Calculated properties

- bare Ge(111), with adatoms and rest atoms (2×2), etch step CH2F2(g) → CH2F (on 1 Ge) + F (on 1 Ge) (CH2F2 breaking its C-F bond), cell area 1.66 nm²: HSE06-D3(BJ)//r2SCAN+rVV10 (remark: not checked against measurements) forward barrier from the adsorbed state 1.41 eV, transition-state energy relative to the separated reactants 1.18 eV, backward barrier 2.64 eV, effective activation energy Ea,eff (greatest rise from any state to any later state) 1.41 eV
- SiO₂(101) (α-cristobalite, 4.9 NH₂/nm²), reaction N-H* + GaMe3 → N-GaMe2* + CH4 (first ligand exchange), cell area 1.63 nm²: HSE06-D3(BJ)//r2SCAN+rVV10 with a CCSD(T) cluster correction (remark: r2SCAN+rVV10 missed its lab check on barriers; the surface is metastable, as it has a lower form) forward barrier from the adsorbed state 1.61 eV, transition-state energy relative to the separated reactants 0.42 eV, transition-state energy relative to the adsorbed products 1.83 eV